Calculated properties

| formula | case | theory | remark | result |
|---|---|---|---|---|
| Si-O bond-breaking step in wet etching of SiO2 (modeled by the Si(OSiH3)2Cl-OSiH3 cluster) by liquid water | associative mechanism, in pure water, 3 extra water molecules treated explicitly | r²SCAN-D4/SMD//B3LYP-D4 | this method missed its lab check | relative Gibbs energy of TS4 (Si-O bond breaking, 25 °C, separated reactants set to zero) 57.0 kJ/mol; product-complex free energy at 25 °C, referenced to the free reactants 23.8 kJ/mol |
| the aqueous cleavage of the Si-O bond of SiF3-OSi(OH)3 (a cluster model of SiO2) by HO2⁻ (keeping its O-O bond) | 3 further explicit waters, etchant at 1 mol/L, associative path | ωB97M-V/SMD//B3LYP-D4 | this method missed its lab check | G(TS4) − G(separated reactants) at 25 °C (TS4 involving 2 H transfers) -21.7 kJ/mol; relative Gibbs energy of intermediate 4 (adduct, 25 °C, separated reactants taken as zero) -23.5 kJ/mol; Gibbs energy change from the separated reactants to the fifth intermediate (adduct) at 25 °C -34.7 kJ/mol; Gibbs energy ΔG of transition state 6 (silicon–oxygen bond cleavage) at 25 °C referenced to the reactants at infinite separation -28.3 kJ/mol; product-complex free energy at 25 °C, referenced to the free reactants -58.9 kJ/mol |